Simulation summary

| crystal | space group | system | functional | remark | result |
|---|---|---|---|---|---|
| V₃NiO₈ | C2, no. 5 | neutral O monovacancy (v_O) (site 1 of 4), 24-site supercell, all Δμ = 0 relative to the elemental phases | DFT-LDA | doubtful: it includes the strain energy of another functional's geometry | formation energy 5.38 eV |
| Zr₂RuPd | P4/mmm, no. 123 | - | GGA-PBEsol | - | elastic constant C13 149.6 GPa; elastic constant C33 211.0 GPa; elastic constant C44 47.92 GPa; Poisson's ratio (Hill average) 0.380; longitudinal speed of sound in a polycrystal 5.029 km/s; transverse speed of sound in a polycrystal 2.216 km/s |